Compound & Case & Theory & Remark & Result \\
\hline
pristine Ru(0001) & reaction Hf(OtBu)4 → C16H35HfO4* + H* (by C-H scission; Hf(OtBu)4 = tetrakis(tert-butoxo)hafnium) at a full inhibitor layer of 3-hexyne (bound by hexyne → C6H9* + ½ H2; 3.2 per nm²), supercell area of 1.57 nm² & r2SCAN+rVV10 & an unconfirmed saddle; the inhibitors move aside, over an unknown barrier & Bader atomic charge of the C atom taking part in the reaction, at the transition state -0.19 e; Bader atomic charge of the H atom taking part in the reaction, at the transition state -0.08 e \\
amorphous Al2O3 with 7.2 OH per nm² & reaction O-[C2H5]* + MoO2Cl2 → O-MoOCl2(O[C2H5])* at a full inhibitor layer of iodoethane (bound by EtI + H* → C2H5* + HI; 4.5 per nm²), less one molecule per cell,, 1.11 nm² cell & r2SCAN+rVV10 & one patch of a glass that a learned potential made; the slab has a lower form & Bader atomic charge of the C atom taking part in the reaction, at the transition state 0.11 e; Bader atomic charge of the Mo atom taking part in the reaction, at the transition state 2.60 e \\